{"formula": "gaseous RhF(OH)", "case": "name: fluoro(hydroxo)rhodium", "xc": "ωB97M-V//ωB97X-D3(BJ)", "Rh 4d character of the added electron's orbital in the geometry-optimised anion [%]": 53, "Rh 5s character of the added electron's orbital in the geometry-optimised anion [%]": 38, "O 2p character of the added electron's orbital in the geometry-optimised anion [%]": 4, "RMS orbital radius of the additional electron in the relaxed negative ion [angstrom]": 1.5}
{"formula": "gaseous RhS", "case": "name: rhodium monosulfide", "xc": "ωB97M-V//ωB97X-D3(BJ)", "Rh 4d character of the added electron's orbital in the geometry-optimised anion [%]": 43, "Rh 5s character of the added electron's orbital in the geometry-optimised anion [%]": 41, "S 3p character of the added electron's orbital in the geometry-optimised anion [%]": 15, "RMS orbital radius of the additional electron in the relaxed negative ion [angstrom]": 1.8}
{"formula": "gaseous RhCp(CNMe)", "case": "name: (cyclopentadienyl)(methyl isocyanide)rhodium", "xc": "ωB97M-V//ωB97X-D3(BJ)", "Rh 4d character of the added electron's orbital in the geometry-optimised anion [%]": 47, "C 2p character of the added electron's orbital in the geometry-optimised anion [%]": 27, "Rh 5s character of the added electron's orbital in the geometry-optimised anion [%]": 17, "RMS orbital radius of the additional electron in the relaxed negative ion [angstrom]": 1.9}
{"formula": "gaseous RhI(CO)2", "case": "name: dicarbonyliodorhodium", "xc": "ωB97M-V//ωB97X-D3(BJ)", "Rh 4d character of the added electron's orbital in the geometry-optimised anion [%]": 44, "C 2s character of the added electron's orbital in the geometry-optimised anion [%]": 16, "C 2p character of the added electron's orbital in the geometry-optimised anion [%]": 15, "I 5p character of the added electron's orbital in the geometry-optimised anion [%]": 12, "O 2p character of the added electron's orbital in the geometry-optimised anion [%]": 6, "fraction of the excess-electron orbital not spanned by the occupied free-atom shells at the anion equilibrium geometry [%]": 7}
{"formula": "gaseous RhOBr", "case": "name: bromooxorhodium", "xc": "ωB97M-V//ωB97X-D3(BJ)", "Rh 4d character of the added electron's orbital in the geometry-optimised anion [%]": 46, "Rh 5s character of the added electron's orbital in the geometry-optimised anion [%]": 32, "O 2p character of the added electron's orbital in the geometry-optimised anion [%]": 19, "RMS orbital radius of the additional electron in the relaxed negative ion [angstrom]": 1.5}
{"formula": "gaseous Rh(CO)(CNMe)", "case": "name: carbonyl(methyl isocyanide)rhodium", "xc": "ωB97M-V//ωB97X-D3(BJ)", "Rh 4d character of the added electron's orbital in the geometry-optimised anion [%]": 71, "Rh 5s character of the added electron's orbital in the geometry-optimised anion [%]": 24, "RMS orbital radius of the additional electron in the relaxed negative ion [angstrom]": 1.4}
{"formula": "gaseous RhCp(C2H4)", "case": "name: (cyclopentadienyl)(ethylene)rhodium", "xc": "ωB97M-V//ωB97X-D3(BJ)", "Rh 4d character of the added electron's orbital in the geometry-optimised anion [%]": 57, "C 2p character of the added electron's orbital in the geometry-optimised anion [%]": 33, "Rh 5s character of the added electron's orbital in the geometry-optimised anion [%]": 5, "RMS orbital radius of the additional electron in the relaxed negative ion [angstrom]": 1.8}
{"formula": "gaseous Rh(acac)(C4H6)", "case": "name: (acetylacetonato)(butadiene)rhodium", "xc": "ωB97M-V//ωB97X-D3(BJ)", "Rh 4d character of the added electron's orbital in the geometry-optimised anion [%]": 49, "C 2p character of the added electron's orbital in the geometry-optimised anion [%]": 41, "RMS orbital radius of the additional electron in the relaxed negative ion [angstrom]": 1.9}
{"formula": "gaseous RhBr", "case": "name: rhodium monobromide", "xc": "ωB97M-V//ωB97X-D3(BJ)", "Rh 4d character of the added electron's orbital in the geometry-optimised anion [%]": 50, "Rh 5s character of the added electron's orbital in the geometry-optimised anion [%]": 47, "RMS orbital radius of the additional electron in the relaxed negative ion [angstrom]": 1.8}
{"formula": "gaseous Rh(PF3)", "case": "name: (trifluorophosphine)rhodium", "xc": "ωB97M-V//ωB97X-D3(BJ)", "Rh 4d character of the added electron's orbital in the geometry-optimised anion [%]": 99, "RMS orbital radius of the additional electron in the relaxed negative ion [angstrom]": 1.1}
{"formula": "gaseous Rh(N2)", "case": "name: (dinitrogen)rhodium", "xc": "ωB97M-V//ωB97X-D3(BJ)", "Rh 4d character of the added electron's orbital in the geometry-optimised anion [%]": 99, "RMS orbital radius of the additional electron in the relaxed negative ion [angstrom]": 1.0}
{"formula": "gaseous Rh(NH2)3", "case": "name: triamidorhodium", "xc": "ωB97M-V//ωB97X-D3(BJ)", "Rh 4d character of the added electron's orbital in the geometry-optimised anion [%]": 63, "N 2p character of the added electron's orbital in the geometry-optimised anion [%]": 24, "N 2s character of the added electron's orbital in the geometry-optimised anion [%]": 7, "RMS orbital radius of the additional electron in the relaxed negative ion [angstrom]": 1.6}
{"formula": "gaseous RhF(NH2)", "case": "name: amidofluororhodium", "xc": "ωB97M-V//ωB97X-D3(BJ)", "Rh 4d character of the added electron's orbital in the geometry-optimised anion [%]": 50, "Rh 5s character of the added electron's orbital in the geometry-optimised anion [%]": 39, "N 2p character of the added electron's orbital in the geometry-optimised anion [%]": 6, "RMS orbital radius of the additional electron in the relaxed negative ion [angstrom]": 1.6}
{"formula": "gaseous Rh(Me-amd)(C2H4)", "case": "name: (N,N'-dimethylacetamidinato)(ethylene)rhodium", "xc": "ωB97M-V//ωB97X-D3(BJ)", "Rh 4d character of the added electron's orbital in the geometry-optimised anion [%]": 72, "Rh 5s character of the added electron's orbital in the geometry-optimised anion [%]": 18, "C 2p character of the added electron's orbital in the geometry-optimised anion [%]": 8, "RMS orbital radius of the additional electron in the relaxed negative ion [angstrom]": 1.4}
{"formula": "gaseous Rh(OMe)3", "case": "name: trimethoxorhodium", "xc": "ωB97M-V//ωB97X-D3(BJ)", "Rh 4d character of the added electron's orbital in the geometry-optimised anion [%]": 73, "O 2p character of the added electron's orbital in the geometry-optimised anion [%]": 17, "Rh 5s character of the added electron's orbital in the geometry-optimised anion [%]": 4, "RMS orbital radius of the additional electron in the relaxed negative ion [angstrom]": 1.4}
{"formula": "gaseous Rh(O2CH)2", "case": "name: bis(formato)rhodium", "xc": "ωB97M-V//ωB97X-D3(BJ)", "Rh 4d character of the added electron's orbital in the geometry-optimised anion [%]": 82, "Rh 5s character of the added electron's orbital in the geometry-optimised anion [%]": 14, "RMS orbital radius of the additional electron in the relaxed negative ion [angstrom]": 1.3}
{"formula": "gaseous RhCl2", "case": "name: rhodium dichloride", "xc": "ωB97M-V//ωB97X-D3(BJ)", "Rh 4d character of the added electron's orbital in the geometry-optimised anion [%]": 60, "Rh 5s character of the added electron's orbital in the geometry-optimised anion [%]": 27, "Cl 3p character of the added electron's orbital in the geometry-optimised anion [%]": 11, "RMS orbital radius of the additional electron in the relaxed negative ion [angstrom]": 1.5}